Computed values

NiO (Fm-3m) | r2SCANh | net magnetic moment μ 0.00 Bohr magnetons per atom
Pd3Pt3Sn2Ge (P-62m) | DFT (r2SCAN) | net magnetic moment μ 0.00 Bohr magnetons per atom
ε-MoO3 | r2SCAN+rVV10 | net magnetic moment μ 0.00 Bohr magnetons per atom
HfAs2O6F2 (#147) | DFT (r2SCAN) | net magnetic moment μ 0.00 Bohr magnetons per atom
SrNiAs (P-6m2) | DFT (r2SCAN) | net magnetic moment μ 0.00 Bohr magnetons per atom
SmScO3 (Pnma) | DFT (PBE) (remark: 4f moments left out) | net magnetic moment μ 0.00 Bohr magnetons per atom
AlGeS (#166) | DFT (r2SCAN) | net magnetic moment μ 0.00 Bohr magnetons per atom
FeCo5Pt2 (#123) | DFT (r2SCAN) | net magnetic moment μ 1.70 Bohr magnetons per atom
Fe3F10 (#2) | DFT (PBE) | net magnetic moment μ 0.31 Bohr magnetons per atom
LaAuN (C2/m) | r2SCAN+rVV10 | net magnetic moment μ 0.00 Bohr magnetons per atom
KFe3CuAs4 (#3) | r2SCAN+rVV10 (remark: the magnetic order is undecided) | net magnetic moment μ 0.36 Bohr magnetons per atom
Lu2HgF8 (C2/m) | hybrid DFT (HSE06) | net magnetic moment μ 0.00 Bohr magnetons per atom
AgTaCl6 (#148) | DFT (r2SCAN) | net magnetic moment μ 0.00 Bohr magnetons per atom
TmFeNi3B4 (Pmm2) | DFT (PBE) (remark: 4f moments left out) | net magnetic moment μ 0.00 Bohr magnetons per atom
Cr5MnAs2 (#115) | DFT (PBE) | net magnetic moment μ 0.09 Bohr magnetons per atom
Mn(BF4)F (P-1) | r2SCAN+U | net magnetic moment μ 0.00 Bohr magnetons per atom